tetragonal BiZr2 (I4/mmm, tetragonal); HSE06 hybrid DFT; density of states within about 0.2 eV of the Fermi energy 0.541 states/eV per atom
trigonal MoHfS3Te (P3m1, trigonal); LDA (VWN); density of states within about 0.2 eV of the Fermi energy 0.610 states/eV per atom
PdAlO2 (P63/mmc); optPBE-vdW; density of states within about 0.2 eV of the Fermi energy 0.134 states/eV per atom
cubic CuRhZrSc (F-43m, cubic), +0.75% (001) biaxial strain; r2SCAN meta-GGA; density of states within about 0.2 eV of the Fermi energy 0.696 states/eV per atom; mean Fermi velocity ⟨v_F⟩ 4.226 10⁵ m/s; strain energy 0.986 meV atom⁻¹; average of the two in-plane principal stresses (tension taken as positive) 1.187 GPa
Nb4Ir (I4/m); HSE06 hybrid DFT; density of states within about 0.2 eV of the Fermi energy 0.473 states/eV per atom; Voigt–Reuss–Hill shear modulus 80.90 GPa; E_Hill 216.6 GPa; elastic constant C11 342.7 GPa; elastic constant C12 163.9 GPa; elastic constant C13 166.4 GPa
Os3As2 (P-3m1); r2SCAN+SOC; density of states within about 0.2 eV of the Fermi energy 0.709 states/eV per atom
LaNi2Si2 (I4/mmm); DFT (PBEsol); density of states within about 0.2 eV of the Fermi energy 0.797 states/eV per atom; Voigt–Reuss–Hill shear modulus 63.69 GPa; E_Hill 164.5 GPa; elastic constant C11 229.0 GPa; elastic constant C12 79.00 GPa; elastic constant C13 97.90 GPa
hexagonal WB4 (P63/mmc, hexagonal); LDA (VWN); density of states within about 0.2 eV of the Fermi energy 0.105 states/eV per atom